Simulation summary

formula; symmetry; system; theory; result
LiTe2Cl3; C2/m; -; r²SCAN+D4; ε(0) 44.9
MgGeI4; P2/m; -; r²SCAN+rVV10; average electron effective mass 0.49 mₑ
CaCoSn3 intermetallic; Pm-3m, No. 221; -; r²SCAN; "highest Γ-point phonon frequency without LO–TO splitting 251 cm-1; lowest optic-mode frequency ω_opt,min -104 cm-1"
AgInSiTe4; I-4, No. 82; -; r²SCAN+rVV10; volume 31.6 Å^3/atom
yttrium rhodium hydride Y2RhH2; I4/mmm, No. 139; compare: mixture; BEEF-vdW; "formation energy calculated with the BEEF-vdW functional -0.706 eV per atom; Bayesian error estimate for the energy of formation (BEEF-vdW) 0.138 eV per atom; ensemble error estimate for the energy with respect to the mixture of competing phases 11 meV/atom; share of ensemble functionals that energetically favor it over the mixture of competing phases 0.0 %"
Nb2Sb3S4F; P-6m2, No. 187; -; r²SCAN, from the optical spectrum; plasma frequency ω_p of the free electrons 5.63 eV
IrSeBr; F-43m, No. 216; -; HSE; theoretical band gap E_g 1.95 eV
lithium manganese zirconium bromide Li4MnZr2Br12; P-31m, No. 162; -; a learned potential, Reuss's bound at 300 K, on a structure that the potential relaxed and DFT didn't; bulk modulus in the Reuss approximation at room temperature computed with a machine-learned force field 23.1 GPa